Compound  Symmetry  System  expt.  Method  Remark  Result
Ru2CoAgAl6  Amm2, #38  -  -  r2SCAN+SOC  -  D(E) averaged from about 0.2 eV below to about 0.2 eV above E_F 0.352 states/eV per atom
Zr2Nb3CrN6  P3m1, #156  ferromagnetic (0001) sheets with alternating magnetization  -  DFT-PBEsol  -  magnetic moment 0.00 μB/atom
Co4Pd3Ni3  P3m1  -  -  DFT-HSE06  -  cell volume per atom 13.0 Å³ per atom
Ba2CdS3  P-3m1, #164  -  -  DFT-r2SCAN  -  ΔE_f -1.79 eV per atom
TiV5  Cmmm, #65  -  -  DFT-HSE06  -  ΔE_f 0.05 eV per atom
RaSr2RhO5  Immm, #71  constrained to the BaSr2RhO5 lattice  -  DFT-HSE06  -  calculated E_g 0.00 eV
TiFe4Ir  F-43m, #216  -1.2% uniaxial deformation along [001]  -  DFT-PBEsol  -  D(E) averaged from about 0.2 eV below to about 0.2 eV above E_F 1.204 states/eV per atom; DOS spin polarization near E_F -11.92 %; largest local magnetic moment (spin contribution) 1.676 μB; magnetocrystalline anisotropy energy E_MCA (positive favors an easy axis) 0.017 meV per atom; K_u 0.236 MJ/m³; M_orb for the most magnetic atomic species 0.080 μB
AlW3  Immm, #71  -  -  MACE-MPA-0 (machine-learned potential)  -  cell volume per atom 15.7 Å³ per atom
Ba2Sb3AsP2  P1, #1  -  -  DFT-PBEsol  doubtful: the gap is so narrow that the bands may be crossed or inverted  calculated direct gap E_g,dir 0.555 eV
Sc2SSe2  R3m  -  -  vdW-DF2  -  electron effective mass 0.97 m_e
SrPdPt2O6  Cmmm  -  -  LAK  -  ΔE_f -1.33 eV per atom
ZrInAl2  P4/mmm  -  -  r2SCAN+rVV10  doubtful: it includes the strain energy of another functional's geometry  ΔE_f -0.38 eV per atom
Mn2Rh3Sb  P-3m1, #164  (0001) plane strained biaxially by -3%  -  DFT-PBEsol  -  ε_⊥ (normal to the (0001) plane) 2.951 %
Na2AlF5  Immm, #71  -  -  PET-MAD-S 1.6 (machine-learned potential)  -  lowest zone-center optical phonon frequency (negative if imaginary) 135.5 cm^-1
Sn4Pb2STe5  P3m1  -  -  DFT-HSE06  doubtful: the cells may differ in a second way, such as a distortion that only some of them made, so their differences needn't come from the stated change  calculated E_g 0.38 eV
Sc3Sn  Pm-3m, #221  -  -  DFT-r2SCAN  -  D(E) averaged from about 0.2 eV below to about 0.2 eV above E_F 2.011 states/eV per atom; average v_F 2.051 10⁵ m/s; arithmetic mean of the Voigt and Reuss shear moduli 29.58 GPa; aggregate Young's modulus Y (VRH) 77.43 GPa; elastic tensor component C11 91.51 GPa; elastic tensor component C12 55.37 GPa
WMo3S4Te4  P-6m2  -  -  SevenNet-0+D3(BJ) (machine-learned potential)  without LO-TO splitting  highest optical phonon frequency at Γ 447 cm^-1
Y2ZrCu6  P6/mmm, #191  -  -  DFT-PBEsol  without LO-TO splitting  highest optical phonon frequency at Γ 256 cm^-1
Si6C5Sn  P3m1, #156  -  -  r2SCAN+rVV10  -  a-axis length 2.937 Å; unit cell dimension c 20.39 Å; ρ_calc 3.785 g cm⁻³; mean nearest-neighbour distance 1.917 Å; distance from tin to the closest atom in its first coordination shell 2.699 Å; distance from tin to the furthest atom in its first coordination sphere 2.937 Å
B4N3P  Amm2  -  -  DFT-PBEsol  -  cell volume per atom 7.3 Å³ per atom
SnGeS3  P-31m, #162  -  SnGeS3 (monoclinic): band gap 2.23 eV  rVV10  -  calculated E_g 0.00 eV
Be2HgZn2Te5  I-4m2, #119  -  -  PET-MAD-S 1.6+D3(BJ) (machine-learned potential)  -  cell volume per atom 26.8 Å³ per atom
Sc2Cu2Ga  P4/mbm  +1.2% uniaxial strain along [110]  -  DFT-r2SCAN  -  average transverse strain -0.397 %
Co3AuIn5Sn3  Cm, #8  -  -  DFT-PBEsol  -  D(E) averaged from about 0.4 eV below to about 0.4 eV above E_F 0.663 states/eV per atom